Calculated properties

## MnAl6 (Cmcm), Fe substituting for Mn, 1 in 4
r2SCAN meta-GGA results
a-axis lattice constant: 7.461 Å
cell parameter along the b axis: 6.399 Å
unit-cell edge length c: 8.719 Å
⟨d<sub>NN</sub>⟩ (dopant site, 10-fold coordination): 2.524 Å
change in cell volume per atom: -0.504 %

## (0001)-oriented TiW<sub>3</sub> surface (R-3m), film thickness 3.7 Å
WC results
vacuum work function: 3.15 eV

## ScZrInGa (P4mm), (110) surface, 8.7 Å film
HSE06 hybrid DFT results
DOS near E<sub>F</sub> (about ±0.2 eV): 0.539 states/eV per atom

## ZrCu2Ga (P63/mmc), (10-10) surface, 7.2 Å film
DFT (PBEsol) results
vacuum work function: 3.95 eV

## (1 0 0)-oriented FeIr<sub>2</sub> surface (C2/m), film thickness 4.7 Å
HSE12s results
remark: not the ground state; doubtful
vacuum work function: 4.99 eV

## (1 0 0)-oriented CoI<sub>2</sub>O<sub>6</sub> surface (P2<sub>1</sub>), film thickness 10.8 Å
HSE06 hybrid DFT results
E<sub>vac</sub> − E<sub>CBM</sub>: 3.20 eV

## In<sub>2</sub>AlGaNAs<sub>3</sub> (Aem2)
DFT (PBEsol) results
atomic volume: 21.7 Å3/atom

## GeSb<sub>2</sub>Te<sub>4</sub> (GST-124) (R3m), isolated sheet, 2 monolayers
r2SCAN+rVV10 results
cleaving energy: 0.35 J/m^2

## Ti<sub>8</sub>C<sub>5</sub> (R-3m)
SOGGA results
DOS near E<sub>F</sub> (about ±0.4 eV): 0.507 states/eV per atom

## Lu<sub>3</sub>In<sub>3</sub>Te<sub>2</sub>Se<sub>4</sub> (P1)
WC results
calculated bandgap energy: 0.69 eV

## BaAuSn (P6<sub>3</sub>/mmc)
MACE-MPA-0 (machine-learned potential) results
remark: without LO-TO splitting
highest Γ-point phonon frequency: 122 cm⁻¹

## AcZnPO (P4/nmm), substitutional silicon impurity at the phosphorus site (Si<sub>P</sub>), substitution level 1/8
optB88-vdW results
remark: doubtful: it includes the strain energy of another functional's geometry
energy of substitution: 1.81 eV

## (1 1 0)-oriented ordered CuS<sub>0.5</sub>Te<sub>0.5</sub> surface (I-42d), film thickness 7.7 Å
DFT-LDA results
vacuum work function: 5.56 eV

## Fe<sub>10</sub>Si, slab model of the (100) surface, ~10 Å thick, outermost Fe replaced by Ru
optPBE-vdW results
vacuum work function: 4.50 eV

## Ti<sub>5</sub>As<sub>2</sub>S (Pbam), substitutional selenium impurity at the sulfur site (Se<sub>S</sub>), substitution level 1/4
LAK results
remark: doubtful: it includes the strain energy of another functional's geometry
energy of substitution: 1.33 eV

## Y<sub>2</sub>AuIn<sub>8</sub> (P4/mmm), neutral indium monovacancy (V<sub>In</sub>) (site 1 of 3), 33-atom host supercell, chemical potentials taken from the elemental phases
DFT (PBEsol) results
remark: doubtful
formation energy E<sub>f</sub>: 0.96 eV

## TiPd12Sn3 (P4/mmm), neutral Sn-on-Pd antisite (site 5 of 5), 32-atom cell
r2SCAN+D3(BJ)-ATM results
DOS near E<sub>F</sub> (about ±0.4 eV): 0.377 states/eV per atom

## LaScNiS<sub>3</sub> (P2<sub>1</sub>/m), substitutional selenium impurity at the sulfur site (Se<sub>S</sub>) (4-fold site), substitution level 1/12
DFT-LDA results
calculated E<sub>LUMO</sub> − E<sub>HOMO</sub>: 0.000 eV

## (1 1 0)-oriented LiCu<sub>2</sub>Si surface (Fm-3m), film thickness 8.0 Å
HSE06 hybrid DFT results
DOS near E<sub>F</sub> (about ±0.2 eV): 0.255 states/eV per atom

## Ir<sub>2</sub>ZnGa (Fm-3m), neutral iridium monovacancy (V<sub>Ir</sub>), 32 atoms per supercell
MS-B86bl results
DOS near E<sub>F</sub> (about ±0.4 eV): 0.351 states/eV per atom

## rhombohedral perovskite potassium metaniobate, neutral oxygen monovacancy (V<sub>O</sub>), 35-atom host supercell, chemical potentials taken from the elemental phases
MACE-MPA-0 (machine-learned potential) results
formation energy E<sub>f</sub>: 4.33 eV

## TaPt<sub>2</sub>Pd (Pmmn), substitutional tungsten impurity at the tantalum site (W<sub>Ta</sub>), substitution level 1/8
r2SCAN meta-GGA results
DOS near E<sub>F</sub> (about ±0.4 eV): 0.450 states/eV per atom

## B20 PtAl (P2<sub>1</sub>3), substitutional indium impurity at the platinum site (In<sub>Pt</sub>), substitution level 1/16
r2SCAN meta-GGA results
a-axis lattice constant: 4.913 Å
⟨d<sub>NN</sub>⟩ (dopant site, 7-fold coordination): 2.806 Å
change in cell volume per atom: 2.153 %

## ZrAl<sub>3</sub> (zirconium trialuminide) (C2/m), neutral zirconium antisite on the aluminum site (Zr<sub>Al</sub>) (site 3 of 3), 32-atom host supercell, Al-rich regime
r2SCAN meta-GGA results
formation energy E<sub>f</sub>: 2.79 eV

## Ti3Ru (Cmcm), Ni substituting for Ru, 1 in 8
DFT (PBEsol) results
energy of substitution: 0.74 eV

## SrCa2Zn2 (Cmmm)
PET-OMAD-S (machine-learned potential) results
atomic volume: 30.6 Å3/atom

## Pt<sub>8</sub>Ag (I4/mmm), neutral boron in an interstitial position (B<sub>i</sub>), 27-atom host supercell, Pt-rich regime
DFT (PBEsol) results
formation energy E<sub>f</sub>: -0.37 eV

## (0 1 0)-oriented Ga<sub>3</sub>Al<sub>2</sub>NP<sub>4</sub> surface (Cm), film thickness 5.6 Å
HISS results
E<sub>vac</sub> − E<sub>CBM</sub>: 4.58 eV

## Hf2TiC3 (P-3m1), neutral Hf vacancy (site 2 of 2), 48-atom cell, from the pure elements
BEEF-vdW results
remark: doubtful: it includes the strain energy of another functional's geometry
formation energy E<sub>f</sub>: 9.42 eV

## (1 1 0)-oriented BaYAgSe<sub>3</sub> surface (Cmcm), film thickness 12.1 Å
r2SCAN meta-GGA results
surface energy γ: 0.62 J/m^2

## Hf<sub>5</sub>S<sub>6</sub>Se<sub>2</sub>Te<sub>2</sub> (Cm), neutral sulfur monovacancy (V<sub>S</sub>) (site 3 of 6), 30-atom host supercell, chemical potentials taken from the elemental phases
vdW-DF2 results
remark: doubtful: it includes the strain energy of another functional's geometry
formation energy E<sub>f</sub>: 4.10 eV

## Mn<sub>2</sub>CoAl (F-43m), substitutional silver impurity at the manganese site (Ag<sub>Mn</sub>) (next to 4 Al and 4 Mn), 6.25% Ag-doped
r2SCAN+rVV10 results
calculated E<sub>LUMO</sub> − E<sub>HOMO</sub>: 0.000 eV